Computed values

Task: estimate the rev-vdW-DF2 result for W₃NbS₄Te₄ [#6] ((010) biaxial strain, ε = +1.2%).
Answer: average DOS within approximately ±0.4 eV of the Fermi level 0.352 states/eV per atom

Task: estimate the WC result for HfWO₄ [#31] ((001) biaxial strain, ε = -1.2%).
Answer: average DOS within approximately ±0.4 eV of the Fermi level 0.314 states/eV per atom, E_strain 2.542 meV per atom and mean biaxial stress (tension positive) -2.858 GPa

Task: estimate the r2SCAN+rVV10 result for Pt2Si [Pnma].
Answer: average DOS within approximately ±0.4 eV of the Fermi level 0.138 states/eV per atom

Q: What does r²SCAN give for W₂NbCN₂ [#8] (67% unlike-species pairs, Cm ordering)?
A: The average DOS within approximately ±0.4 eV of the Fermi level is 0.351 states/eV per atom and the relative energy E_rel (reference: Pm ordering) is 10.70 meV per atom.

Task: estimate the GGA-PBE result for Ti₂TaNb₃N₆ [#8] ((100) biaxial strain, ε = -2.4%) (remark: doubtful: the average over energy may be far from the value at the Fermi level itself, and can even change the other way).
Answer: average DOS within approximately ±0.4 eV of the Fermi level 0.423 states/eV per atom

Task: estimate the RPBE result for Ag₃CdNiSe₄ [#215] (antiferromagnetic order between adjacent (110) planes).
Answer: average DOS within approximately ±0.4 eV of the Fermi level 0.779 states/eV per atom and maximum atom-resolved spin moment 0.927 Bohr magnetons

Q: What does GGA-PBE give for ordered Ta₀.₅Nb₀.₅C [#164]?
A: The average DOS within approximately ±0.4 eV of the Fermi level is 0.336 states/eV per atom.

Q: What does r2SCAN+D3(BJ) give for ordered PtTe₀.₅Se₁.₅ [#10] ((001) biaxial strain, ε = +2%) (remark: doubtful)?
A: The average DOS within approximately ±0.4 eV of the Fermi level is 0.248 states/eV per atom.

Q: What does PBE+D3(BJ) give for WV₂ReS₈ [#187] (strained +1.5% in shear between [11̄00] and [0001])?
A: The average DOS within approximately ±0.4 eV of the Fermi level is 0.500 states/eV per atom, the electron spin polarization in an energy window around E_F is -6.04 %, the maximum atom-resolved spin moment is 0.472 Bohr magnetons, the E_strain is 0.238 meV per atom and the stress in shear is 0.304 GPa.

Q: What does DFT-LDA give for PdCo₂NiSi₈ [#12]?
A: The average DOS within approximately ±0.4 eV of the Fermi level is 0.209 states/eV per atom.

Q: What does r²SCAN give for Fe₄Ta₂O₉ [#165]?
A: The average DOS within approximately ±0.4 eV of the Fermi level is 0.415 states/eV per atom, the electron spin polarization in an energy window around E_F is -100 % and the maximum atom-resolved spin moment is 3.682 Bohr magnetons.

Q: What does revPBE give for LiNbP₃O₁₀H [#5] (remark: doubtful)?
A: The average DOS within approximately ±0.4 eV of the Fermi level is 0.443 states/eV per atom.